With PBEsol, we obtain for Fe at an interstitial site (Feᵢ) in sinoite (Si₂N₂O) (at the energy minimum of the migration path) (remark: not checked against measurements) a relaxation volume in charge state +2 with the Fermi level at the valence band maximum of -14.4 Å3 and a V_rel (q = +2, E_F = CBM) of 6.4 Å3.
Calculations on Au at an interstitial site (Auᵢ) in 4H-SiC (4H polytype, charge 0, spin 1/2, about C1 symmetry, nucleus: Au with 3 C at 1.98 to 2.41 Å and 4 Si at 2.15 to 2.58 Å, part of the defect, 2.15 Å from the atom with the most spin) with r2SCAN on HSE06 geometries (remark: this charge is never the stable one) yield a site spin magnetisation (Voronoi-cell integration) of 0.005 electrons.